Calculated properties

DD-RSH-CAM predicts that Pb incorporated on the Hf sublattice in monoclinic HfO2 [#14] has a nearest-neighbour Pb–O distance, charge state 0 of 2.08 angstrom, an off-center displacement of Pb (charge state 0) of 0.04 angstrom, a nearest-neighbour Pb–O distance, charge state -2 of 2.22 angstrom and an off-center displacement of Pb (charge state -2) of 0.12 angstrom.

PBE0-D3(BJ)/SMD//B3LYP-D4 with no outer waters predicts that the aqueous equilibrium [Y(H2O)8]³⁺ + Br⁻ ⇌ [YBr(H2O)7]²⁺ + H2O (remark: the same calculation in ωB97M-V/SMD missed its lab check; the method's mean absolute error on like measurements is 10.0 log units) has a log₁₀ K_bind (25 °C) of 2.9.

RPBE on r²SCAN geometries gives dissolved K in ZrB2 [P6/mmm] (rich limits set by the pure elements or spontaneous vacancies, ignoring other compounds) (remark: the same calculation in r2SCAN missed its lab check; may not be converged with the cell's size; this route is in doubt) an equilibrium activation energy Q for diffusion via Zr vacancies in the Zr-rich limit, measured from its lowest-energy site of 10.19 eV and a B-rich equilibrium activation enthalpy of diffusion via V_Zr, with its most stable site as the zero of energy of 7.20 eV.

HSE06 predicts that Ta on Al's site in wurtzite AlN [P63mc] (charge -1, spin 3/2, about Cs symmetry, nucleus: N with 3 Al at 1.82 to 1.86 Å and 1 Ta at 2.08 Å, 2.08 Å from the atom with the most spin, mean of 2 alike) (remark: sensitive to the k-mesh) has a ¹⁴N principal hyperfine coupling constant (smallest in magnitude) of 0.25 MHz, a ¹⁴N A-tensor eigenvalue of intermediate magnitude of 2.67 MHz, a ¹⁴N HFC tensor principal value of greatest magnitude of 3.75 MHz and a core-polarization contribution to the ¹⁴N isotropic hyperfine coupling constant of -1.12 MHz.

r²SCAN+rVV10 gives rock salt ZnO with Li on 16.7% of the cation sites and Y on 16.7% of the cation sites (stress-free, one quasi-random Zn32Li8Y8O48 cell) a Bader charge of Zn (average) of 1.31 e, a Bader charge of Y (average) of 2.16 e, a Bader charge of Li (average) of 0.90 e and a Bader charge of O (average) of -1.38 e.

harmonic transition-state theory on optB88-vdW//rev-vdW-DF2 gives the reaction Rh(acac)(cod)* → Rh(cod)* + acac* on Rh(211) precovered with 7.3 CO per nm² (1.78 nm² cell, acac: acetylacetonate, cod: 1,5-cyclooctadiene) (remark: the same calculation in rev-vdW-DF2 missed its lab check on clean surfaces' barriers; no saddle, and the path may rise further; may be too fast, as any rise to the separated fragments isn't counted) a 200 °C forward rate constant, log10(k/s⁻¹) of 6.4, a 300 °C forward rate constant, log10(k/s⁻¹) of 7.5, a 400 °C forward rate constant, log10(k/s⁻¹) of 8.3 and a log10 of the reactive uptake coefficient at 300 °C, excluding site blocking by the layer of 0.0.

r2SCAN gives 4H-SiC:Tl (P63mc, [Tl] = 3.0×10²¹ cm⁻³, 6.25% of C sites) (neutral dopant in a periodic supercell, hexagonal site with 4 Si neighbors, undoped r2SCAN lattice parameters, 3m site symmetry, without SOC) (remark: not checked against measurements; the structure may be peculiar to so small a cell; another form is close in energy, and other methods may prefer it) a calculated lowest in-gap impurity band centre, E − E_VBM of 0.31 eV, a calculated low-energy edge of the first impurity band in the forbidden gap, referenced to the valence band edge of -0.13 eV, a calculated top of the lowest impurity band in the gap above the valence band edge of 0.62 eV, a filling fraction of the lowest-lying in-gap impurity band of 100 %, a Tl character of the lowest in-gap impurity band of 16 % and a Tl neighbor projection of the lowest in-gap impurity band of 30 %.

r2SCAN gives an O vacancy with added 2 H near the interface of SiO2 on Si0.75Ge0.25(001) strained to Si (at a depth of 0.3 Å in the Si0.75Ge0.25 from interface 1) (remark: one site in one model; a metastable level in HSE06; the same calculation in HSE06 missed its lab check) a defect transition level (+2/+1) above E_V of Si0.75Ge0.25 of 0.24 eV.

r2SCAN predicts that interstitial O near the interface of HfO2/SiO2 on Si(110) (1.6 Å into the amorphous HfO2 from interface 3, the second interface of SiO2 with HfO2, bonded to 2 Hf + 1 O at charge 0, bonded to 3 Hf at charge -2) (remark: one site in one model; shallow levels aren't counted; the defect moves or rebonds away from this site) has a q for all E_F within the Si band gap of -2 e.

optB88-vdW//rev-vdW-DF2 predicts that the Langmuir–Hinshelwood step TiI4* + Al* → TiI3* + AlI* on Al-precovered (17.1 Al per nm²), Al-terminated Al3Ti(110) (1.4 nm² surface supercell) (remark: the same calculation in rev-vdW-DF2 missed its lab check on clean surfaces' barriers; an adsorbed state may be short-lived; it may split as it lands; the surface itself rearranges; the layer rearranges into a higher form than its reference, and a lower one may exist; only an estimate, as no saddle converged) has a barrier height from the separately adsorbed reactants of 0.05 eV.

HSE06 ΔSCF on r²SCAN geometries predicts that the Nb–vacancy complex (Nb_W–V_S) in tungstenite (WS2) [#194] (2H polytype, at the measured lattice, charge -1, atom: S with 2 W at 2.37 Å and 1 Nb at 2.42 Å, 2.4 Å from the defect) (remark: such values missed their lab check, which had only other elements) has a S 2p core-level shift relative to the perfect crystal of -0.86 eV.

r2SCAN gives an O atom (bonded to 3 Ga; 2.68 Å from the defect) at interstitial H (charge +1; as a hydroxyl; nearest metals Ga at 2.4 Å, Zn at 2.5 Å, Zn at 2.5 Å, Ga at 2.6 Å and Ga at 2.8 Å) in gallium zinc oxide (amorphous, 5 Ga per 1 Zn) (remark: such values missed their lab check; a learned potential made the glass) a C_Q (e²qQ/h) of ¹⁷O of 5.71 MHz and an EFG asymmetry parameter η of 0.19.

DD-PBE0 on r²SCAN geometries predicts that Ni interstitial in a-TiSi2O6 (cell average, taking the minimum-energy configuration from each cell) (remark: not checked against measurements; a learned potential made the glass; charge or spin leaves the guest in some cells; an electronic state is unsure) has a (2+/3+) defect level above the top of the valence band of 0.64 eV.

HSE06-D3(BJ) on r²SCAN+rVV10 geometries predicts that a bilayer of SnSSe (Se-Sn-S from the bottom) on ZrS2 in AbC BaC stacking (sites lettered from the bottom, anions in capitals, strained to a common lattice) (remark: not checked against measurements) has an electrostatic potential of the top vacuum region relative to the bottom one of -319.4 mV.

HSE06 gives Si incorporated on the P sublattice in InP (charge 0, spin 1/2, about Cs symmetry, nucleus: P with 4 In at 2.56 to 2.57 Å, 4.2 Å from the atom with the most spin, mean of 2 alike) (remark: sensitive to the k-mesh; the isotropic part lacks core polarization) a ³¹P HFC A_xx (principal value of smallest magnitude) of -4.83 MHz, a ³¹P A-tensor principal component of second-largest magnitude of -6.85 MHz and a ³¹P HFC A_zz (principal value of largest magnitude) of 62.9 MHz.

optB88-vdW on rev-vdW-DF2 geometries gives an ordered monolayer of the sulfonic acid C8H18O3S (R-SO3H → RSO3* + H*, R = octyl, H* on a surface anion) on bare monoclinic ZrO2(001) (2.48 molecules per nm², 2 per cell) (remark: not checked against measurements; the surface may rebuild to a lower form; includes a rearrangement of the surface) a reaction energy per molecule relative to the uncoated surface and gas-phase molecules (negative = favorable) of -3.70 eV.

TASK predicts that a near-interfacial V_Si center in a Si3N4-on-Si(001) stack (distance from interface 1 into the Si: 3.8 Å) (remark: one site in one model; the defect moves or rebonds away from this site; includes a wider rearrangement of the stack; the carrier is trapped on other atoms nearby; its rebonding leaves an atom further out short of a bond; the same calculation in HSE06 missed its lab check) has an E(0/-1) − E_V, with E_V of Si of 0.49 eV.

r2SCAN gives a Zn atom (bonded to 4 O and 1 H; to 4 O without the defect; 2.00 Å from the defect) at interstitial H (charge -1; as H on metal; nearest metals In at 1.8 Å, Ga at 2.0 Å, Zn at 2.0 Å, Ga at 2.8 Å and Ga at 3.1 Å) in amorphous In-Ga-Zn oxide (In:Ga:Zn = 3:2:1) (remark: not checked against measurements; a learned potential made the glass; usually not the lowest form at this charge; without the cell's charged background, about 0.2 eV higher per unit of positive charge; with the core hole its sign may differ) a ΔE_B(Zn 1s, initial state) with respect to the pristine-film Zn average of 0.20 eV and an initial-state contribution to the Zn 1s binding energy shift, referenced to the same atom with no defect present of 0.05 eV.

rev-vdW-DF2 predicts that a cluster of 4 Nb atoms on α-cristobalite SiO2(101) with 4.9 surface F per nm² (no reaction with the surface) (remark: the same calculation in r2SCAN+rVV10 missed its lab check; rests on an intact structure that is metastable against reacting with the surface) has a flat-lying to heaped or upright conversion energy of -0.42 eV.

rev-vdW-DF2 predicts that the band of the antisymmetric C-H stretch of CH3 bonded to C (mixed with the antisymmetric C-H stretch of CH2 bonded to C and Zn; the lower in wavenumber of 2 such; 3 modes per cell) at the reacting site after the step ZnEt2 → ZnEt* + Et* on Ru(0001), with a quarter layer of O in hcp hollows (2×2) (1.0 nm² supercell) (remark: not checked against measurements; the product may have lower forms) has a per-cell infrared absorption intensity for light polarized normal to the surface of 16 km/mol.

r2SCAN gives the N–Si complex (N_O–Si_Y) in cubic Y2O3 [#206] (charge -2, C1 symmetry, local vibrational mode: the 2nd highest of 3, mainly a stretch of O-Si) (remark: its lab check passed, but had no case like this) a harmonic frequency ω of 706 1/cm, a harmonic frequency with the defect's ²⁸Si replaced by ³⁰Si of 699 1/cm and a ¹⁸O-labelled mode wavenumber in the harmonic approximation (label replacing one ¹⁶O at 1.73 Å from the Si of the defect) of 684 1/cm.

r²SCAN ΔSCF on r²SCAN+rVV10 geometries predicts that an F atom (bonded to Ti, and to Ir of the surface; F-Ti 2.08 Å, F-surface Ir 2.06 Å) of intact adsorbed TiF4 on Ir(111), with a quarter layer of O in fcc hollows (2×2) (coverage 0.98 per nm²) (remark: not checked against measurements; partly dissociated, with a bond stretched by over 18%; a bond of the surface opens) has a F 1s binding energy shift relative to F bonded to Ti in gas-phase TiF4 (work function of the adsorbate-free surface added) of -3.94 eV, a F 1s BE shift, initial-state part (adsorbate-free surface WF added, reference: F bonded to Ti in gas-phase TiF4) of -0.93 eV and an electronic relaxation part of the work-function-corrected fluorine 1s XPS shift vs. F attached to Ti in TiF4 vapour (Φ of the adsorbate-free surface added) of -3.01 eV.

r²SCAN on r²SCAN+rVV10 geometries predicts that an F atom (bonded to Mo; one of 2 alike) of intact adsorbed MoF6 on bare MgO (100) substrate (surface coverage 0.71 nm⁻²) (remark: a bond of the surface opens; less sure, as electrons probably drifted into a level that the hole pulls down) has a final-state Bader charge of F, including the core-hole charge of 0.05 e and an increase in the adsorbate's Bader electron population with the core hole (an overestimate of the charge transfer) of 0.54.

ωB97X-D3(BJ) gives the transition state of the gas-phase protolysis Ir(hfac)(CO)2 + N2H4 → Ir(NH2NH)(CO)2 + Hhfac (singlet path, step 2 of 2; Hhfac: hexafluoroacetylacetone (enol), hfac: hexafluoroacetylacetonate) an interatomic distance R(Ir-O) for the bond cleaved during the reaction of 3.52 angstrom, a MBO of the Ir–O bond that breaks in the reaction of 0.00, an interatomic distance R(H-N) for the bond cleaved during the reaction of 1.34 angstrom, a MBO of the H–N bond that breaks in the reaction of 0.40, an Ir–N distance (bond formed in the reaction) of 2.05 angstrom and an Ir-N Mayer bond order (bond formed by the reaction) of 1.16.